Calculated properties

PET-OMat-S (machine-learned potential) predicts that Al4RuCo2Pt (#139) has an incompressibility of 184 GPa.
TM gives an As_Sn center (next to 2 Ge and 2 Si) in ordered Sn0.25Ge0.625Si0.125 (#6) (25% As doping) a density of states within about 0.4 eV of the Fermi energy of 0.217 states/eV per atom.
rev-vdW-DF2 gives W substituting for Ta (next to 12 Pd) in Ta3Pd7Au2 (I4/mmm) (1 in 6) a density of states within about 0.4 eV of the Fermi energy of 0.536 states/eV per atom.
PET-OMAD-S (machine-learned potential) gives a V_Ge⁰ center in Ga3RhCa3Ge2 (#189) (27-atom supercell, referenced to the pure elements) a formation energy E_f of 1.07 eV.
mBEEF predicts that NbKO3 (#6) has a theoretical largest energy gap near the Fermi level of 2.493 eV and a theoretical gap between the highest occupied and lowest unoccupied levels of 2.493 eV.
HSE06+D3 predicts that Pd2PtNiS8 (C2/m) has an E_mix (ref. Pt3NiS8 and Pd3NiS8, both R-3m) of 0.504 meV per atom.
r2SCAN predicts that the Al4Cu2Ag (100) surface (#107) (6.9 Å thick layer) (remark: doubtful: it includes the strain energy of another functional's geometry) has a surface energy of 1.20 J/m2.
vdW-DF3-opt1 gives the Ag2Pt5Mg (100) surface (#139) (7.9 Å thick layer) a work function Φ of 5.18 eV.
r2SCAN predicts that Ca3Ag2Al9 (C2/m) has an a of 13.55 Å, a b lattice parameter of 9.864 Å and a unit cell dimension c of 4.431 Å.
r2SCAN predicts that the Al3CuSc2YGe2 (010) surface (#38) (11.8 Å thick layer) has a surface energy of 1.22 J/m2.
PBEsol gives the ordered Hg0.5Zn0.5Te (110) surface (#122) (6.7 Å thick layer) an electron affinity (EA) of 3.84 eV.
rSCAN predicts that GaYO3 (#167) has an electron effective mass m* of 0.54 m_0.
r2SCAN predicts that a 2D slab of AlCuTe2 has a theoretical largest energy gap near the Fermi level of 1.435 eV and a theoretical gap between the highest occupied and lowest unoccupied levels of 1.435 eV.
HSEsol gives a Ga_Si center in full-Heusler Co2MnSi (1/8 substitution) a density of states within about 0.4 eV of the Fermi energy of 0.321 states/eV per atom, an electron spin polarization in an energy window around EF of 15.35 %, a net μ_spin per cell of 39.98 μ_B and a maximum spin magnetic moment on a single atom of 3.459 μ_B.
LDA+U predicts that a sheet of Na2UI6 (R-3) (2 layers) has a magnetic moment per atom of 0.22 μB/atom.
HSE06 predicts that AlAuCa (#129) has a density of states within about 0.2 eV of the Fermi energy of 0.416 states/eV per atom.
HSE06 predicts that a neutral O interstitial in NaAuO2 (Cmcm) (48-atom cell) has a theoretical largest energy gap near the Fermi level of 2.894 eV and a theoretical gap between the highest occupied and lowest unoccupied levels of 2.894 eV.
rev-vdW-DF2 gives SnGeS2Se2 (Cm) (remark: doubtful: differences from other cells or methods may come from unequal k-meshes, smearings or other settings) an electron effective mass m* of 0.32 m_0.
r2SCAN gives Al6Ta (#139) a density of states within about 0.2 eV of the Fermi energy of 0.333 states/eV per atom.
r2SCAN gives a Cl_Te center (next to 2 V and 1 Zr) in a sheet of VZr2S4Te2 (1/6 substitution) (remark: doubtful) an energy of substitution of -2.07 eV.
PBEsol gives SnGeC4Si2 (#82) a theoretical energy gap of 1.46 eV.
r²SCAN+SOC predicts that a H_i⁰ center in Mn4WTi (#216) (supercell size: 24 atoms) has a density of states within about 0.4 eV of the Fermi energy of 1.242 states/eV per atom.
r2SCAN gives W2NbVO10 (#99) an a of 6.846 Å and a unit cell dimension c of 4.197 Å.
optB88-vdW gives the (100) surface of Cs2CdAsH (P21/m) (21.7 Å film) an electron affinity (EA) of 0.33 eV.